Simulation summary

Within DFT (r2SCAN), Sc3Pd12Ga in P4/mmm, tetragonal is found to have a states at the Fermi level of 0.66 per eV per atom.
Within DFT (r2SCAN), Y3Zn3Ga in Imm2, orthorhombic is found to have a states at the Fermi level per eV per atom of its element (Y 4d) of 1.21, a states at the Fermi level per eV per atom of its element (Zn 3d) of 0.015, a states at the Fermi level per eV per atom of its element (Ga 4s) of 0.013 and a states at the Fermi level per eV per atom of its element (Ga 4p) of 0.42.
K2Te2 in P-62m was studied in r2SCAN+rVV10 shifted to the HSE06 gap, where its refractive index at long wavelengths equals 2.16, its electronic permittivity equals 4.65, its refractive index at 589 nm equals 2.40, its birefringence at long wavelengths equals 0.784, its birefringence at 589 nm equals 1.203 and its onset of direct absorption at 1 per μm equals 2.98 eV.
Within DFT (r2SCAN), Y3InS6 in Cmc21 is found to have a volume of 23.7 Å³/atom.
BaMgZn2F8 in P-1, triclinic was studied in DFT (r2SCAN), where its elastic constant (C44) equals 25.0 GPa, its elastic constant (C55) equals 29.1 GPa, its elastic constant (C66) equals 40.0 GPa, its elastic constant (C14) equals 4.4 GPa, its elastic constant (C15) equals -16.0 GPa and its elastic constant (C16) equals 7.8 GPa.
Within DFT (r2SCAN), Ni2RhPdSi2 in P4mm, tetragonal is found to have an absorption of a small sphere in water (400 to 700 nm) of 13 μm²/μm³ and an absorption of a small sphere in water (700 to 1350 nm) of 4.1 μm²/μm³.
BaSrW2O8 in I-4m2 was studied in DFT (r2SCAN), where its field gradient Vzz (Ba) equals 6.13 ×10²¹ V/m², its field gradient's asymmetry (Ba) equals 0.00, its quadrupole coupling size (Ba) equals 35.0 MHz, its highest NQR line (Ba) equals 17.5 MHz, its field gradient Vzz (Sr) equals 2.17 ×10²¹ V/m² and its field gradient's asymmetry (Sr) equals 0.00.
sodium triniobate in Pmmn, orthorhombic was studied in DFT (r2SCAN), where its elastic constant (C44) equals 7.0 GPa, its elastic constant (C55) equals 14.3 GPa and its elastic constant (C66) equals 41.6 GPa.